Computed values

With DFT (PBEsol), we obtain for a B-for-Ga substitution (next to 3 P and 1 Sb) in Al₂Ga₂P₃Sb (Pm, #6) (1/8 substitution) a substitution energy of 1.18 eV.
With PET-OMat-S (machine-learned potential), we obtain for a S-for-Sb substitution (next to 4 Ga and 2 Sb) in ordered In₀.₄Ga₀.₆Sb (F222, #22) (1/15 substitution) a substitution energy of -0.26 eV.
With DFT (PBEsol), we obtain for a Cd-for-Ti substitution in titanium silicide (TiSi₂) (P3₂12, #153) (1/9 substitution) a substitution energy of 3.59 eV.
With r2SCAN meta-GGA, we obtain for a Ru-for-Rh substitution in strontium indium rhodium oxide (Sr₃InRhO₆) (R-3c, #167) (1/4 substitution) (remark: doubtful: the run may have ended in a false, metastable or unconverged electronic or spin state) a substitution energy of 0.52 eV.
Calculations on Se substituting for Cu in Cu2ZnSnS4 (I-42m) (1 in 10) with PET-OMat-S+D3(BJ) (machine-learned potential) yield a substitution energy of 2.02 eV.
With r2SCAN meta-GGA, we obtain for N substituting for O (site 3 of 5) in Lu2TiSiO7 (Cm) (1 in 21) a substitution energy of 5.20 eV.
Calculations on an In-for-Zn substitution in kesterite ZnCu₂GeTe₄ (1/4 substitution) with optB88-vdW (remark: doubtful: it includes the strain energy of another functional's geometry) yield a substitution energy of 0.35 eV.
With DFT-LDA, we obtain for a vanadium-for-Cd substitution (site 3 of 4) in cadmium mercury telluride (Cd₄Hg₃Te₇) (C2, #5) (1/8 substitution) (remark: doubtful: it includes the strain energy of another functional's geometry) a substitution energy of 1.74 eV.